[PBE+SOC] barium monogermanide (Cmcm) (remark: doubtful): mean magnitude of the group velocity on the Fermi surface = 3.096 10⁵ m/s
[SevenNet-0 (machine-learned potential)] Zn₃SSeTe (P3m1): lowest optical-branch frequency at the BZ center (negative for an imaginary mode) = 41.64 cm-1
[HSE06@PBE] Cd₃S₂Se (P3m1), [0001] axis strained uniaxially by +2%: calculated Eg (direct) = 1.385 eV
[GGA-PBEsol] ZrTa₅C₆ (P2/m), (001) in-plane biaxial strain of -1%: distance from Ta to its farthest first-shell neighbor = 2.235 Å, out-of-plane strain ε⊥ for the (001) orientation = 0.718 %